Calculated properties

According to PET-OMAD-S (machine-learned potential), Cs3Nb2S11 (cesium niobium sulfide) (C2/c) has a Hill-averaged shear modulus GH of 4.71 GPa, a VRH Young's modulus of 12.16 GPa, a Poisson's ratio (Hill) of 0.292, a longitudinal sound velocity vl (polycrystalline) of 2.214 km/s, a transverse elastic wave velocity in the polycrystal of 1.201 km/s and an elastic Debye temperature θD of 128.7 K.

According to DFT-HSE06, MnGa2SbO8 (Cmmm) (pressure: 20 GPa) has a maximum spin magnetic moment on a single atom of 2.492 μB.

At the LMBJ level, MnCl2 (manganese chloride) (P4/nbm) (remark: doubtful) shows an electron effective mass of 4.10 m_e.

According to DFT (LDA), the Ca-Co-Rh compound Ca2CoRh3 (R-3m) has a density of electronic states g(E) within roughly 0.2 eV on either side of the Fermi level of 1.123 states/eV per atom, a spin polarization ratio near the Fermi energy of -38.24 % and a maximum spin magnetic moment on a single atom of 1.245 μB.